Compound	Space group	Case	Theory	Remark	Result	measured
Cu2InAlO4	P2/m, no. 10	-	DFT-r2SCAN	-	hole effective mass mh* harmonically averaged over directions 1.160 m₀	-
Mo2SSe3	P3m1, no. 156	-	PBE+D3(BJ)	-	hole effective mass mh* harmonically averaged over directions 0.895 m₀	-
Na6O2BrI	P4/mmm, no. 123	(100) in-plane biaxial strain of +1%	DFT-PBE	-	hole effective mass mh* harmonically averaged over directions 1.396 m₀; ΔE vs. the undeformed cell 0.747 meV/atom; avg. in-plane stress (+ = tension) 0.614 GPa	-
WMoS4	Pmma, no. 51	under an applied pressure of 3 GPa	optB88-vdW	-	hole effective mass mh* harmonically averaged over directions 0.595 m₀	-
LuNbP2I2	Pm, no. 6	-	PBE+D3(BJ)	-	hole effective mass mh* harmonically averaged over directions 0.961 m₀	-
MgHfAs2	I-42d, no. 122	-	rVV10	-	hole effective mass mh* harmonically averaged over directions 1.322 m₀	-
Ba3ZrTi2O9	Pmm2	at 2.5 GPa	PW91	doubtful	hole effective mass mh* harmonically averaged over directions 1.232 m₀	-
LiNbO3-type ZnGeO3	-	(0001) in-plane biaxial strain of -1%	DFT-PBEsol	-	hole effective mass mh* harmonically averaged over directions 2.187 m₀; ΔE vs. the undeformed cell 3.084 meV/atom; avg. in-plane stress (+ = tension) -4.863 GPa	-
Al2B3N5	R3m	+1.5% uniaxial strain along [0001]	DFT-PBEsol	-	hole effective mass mh* harmonically averaged over directions 0.980 m₀; ΔE vs. the undeformed cell 3.739 meV/atom; uniaxial tensile stress (negative in compression) 10.56 GPa	-
TiO2	P3221, no. 154	-	LDA+U	doubtful	hole effective mass mh* harmonically averaged over directions 1.681 m₀	TiO2 (anatase, I41/amd): hole mass = 0.8 m_e
ZrPbGeSiO8	P2	-	DFT-PBE	doubtful	hole effective mass mh* harmonically averaged over directions 1.383 m₀	-
LiH2OCl	Cmcm	+1.5% biaxial strain in the (100) plane, other dimensions held	DFT-PBE	doubtful	hole effective mass mh* harmonically averaged over directions 1.772 m₀	-
SrSnTi2O6	Amm2, no. 38	-	DFT-PBE	doubtful	hole effective mass mh* harmonically averaged over directions 1.135 m₀	-
Cs2PbSnCl6	P4/mmm, no. 123	shear strain of +0.75% between the [110] and [001] directions	DFT-PBE	-	hole effective mass mh* harmonically averaged over directions 0.161 m₀; ΔE vs. the undeformed cell 0.032 meV/atom; shear component of the stress tensor 0.041 GPa	-
La2AlGaO6	R-3, no. 148	under an applied pressure of 10 GPa	DFT-PBEsol	doubtful	hole effective mass mh* harmonically averaged over directions 1.230 m₀	-
B4SbP3	P-43m, no. 215	-	PBE+D3(BJ)	-	hole effective mass mh* harmonically averaged over directions 0.284 m₀	-